DFT results

## triclinic Mn3In2O8 (P-1, triclinic)
r²SCAN+U results
distance to the convex hull: 59 meV per atom
DOS at the Fermi level: 0.21 per eV per atom
γ_bare: 6.5 mJ/(mol K²)
ρ: 5.85 g/cm³

## tetragonal MgHf2Mo (P4/mmm, tetragonal)
DFT (r2SCAN) results
average QTAIM charge of Mg: 1.13 e

## rhombohedral Sr2PtAl (R3m, rhombohedral)
r²SCAN+rVV10 results
zz component of the Pt electric-field-gradient tensor in its principal axis system: 12.4 ×10²¹ V/m²
Pt quadrupolar asymmetry parameter ηQ: 0.00

## tetragonal Pu2TcAu (P4/mmm, tetragonal)
DFT (r2SCAN) results
zz component of the Au electric-field-gradient tensor in its principal axis system: 1.92 ×10²¹ V/m²
Au quadrupolar asymmetry parameter ηQ: 0.00

## triclinic MnGa2SeS3 (P1, triclinic)
DFT (r2SCAN) results
root mean square displacement (RMSD) of Se along the crystallographic a axis at 298 K: 0.101 Å
rms displacement of Se along the b axis at 298 K: 0.104 Å
root mean square atomic displacement (Se, ∥ c, 298 K): 0.111 Å
root mean square displacement (RMSD) of S along the crystallographic a axis at 298 K: 0.105 Å
rms displacement of S along the b axis at 298 K: 0.104 Å
root mean square atomic displacement (S, ∥ c, 298 K): 0.100 Å

## orthorhombic Cr2FeNi (Cmm2, orthorhombic)
DFT (r2SCAN) results
Cr 3d projected DOS at the Fermi level (states/eV per Cr atom): 0.52
Fe 3d projected DOS at the Fermi level (states/eV per Fe atom): 0.75
Ni 3d projected DOS at the Fermi level (states/eV per Ni atom): 0.88

## P63/mmc GaS(0001) on Pn-3m SiC2N4(111)
r²SCAN+rVV10 results
work of separation: 0.13 J/m²
minimum interfacial distance: 3.27 Å

## cubic MgNbNiIr (F-43m, cubic), 193Ir Mössbauer effect
DFT (r2SCAN) results
Ir quadrupole splitting: 0.17 mm/s
zz component of the Ir electric-field-gradient tensor in its principal axis system: 1.11 ×10²¹ V/m²
Ir quadrupolar asymmetry parameter ηQ: 0.00